Calculated properties

HSE predicts that InLaCa$_2$S$_4$ in P2/m ((001) plane strained biaxially by +1.2%) has a computed band gap of 0.51 eV. GGA-PBEsol predicts that SnSeTe in C2/m ((100) plane strained biaxially by +1%) has an energy relative to the unstrained cell of 0.507 meV/atom and a mean in-plane stress, positive in tension of 0.361 GPa. r²SCAN gives CaYAg2Ga4 in Amm2 a longest distance from Y to its first shell of neighbours of 3.860 Å. WC gives PdAgGa2 in P4/mmm a density of states within about 0.2 eV of the Fermi level of 0.303 states/eV per atom. r²SCAN gives AlSc$_4$YN$_6$ in P3m1 a hole mass (harmonic mean over directions) of 0.411 m_e, a shear modulus (Hill average) of 144.8 GPa, a Young's modulus (Hill average) of 353.0 GPa, an elastic constant C11 of 407.1 GPa and an elastic constant C12 of 122.0 GPa. r²SCAN predicts that Mg$_2$CaSrNa$_2$Si$_2$N$_6$ in C2 has a volume of 12.6 Å³/atom. r²SCAN predicts that CrNi2Al in Fm-3m has a density of 6.765 g/cm³, a mean distance to the nearest neighbour of 2.502 Å, a lattice constant a of 5.777 Å and a mean distance from the Cr site to its 8 nearest neighbours of 2.502 Å. HSE gives Zn$_4$Hg$_3$CdSe$_8$ in P3m1 (+1.6% equibiaxial strain in (10$\bar{1}$0), other strain components zero) a computed smallest direct gap of 0.591 eV, an energy relative to the unstrained cell of 5.158 meV/atom and a mean in-plane stress, positive in tension of 1.906 GPa.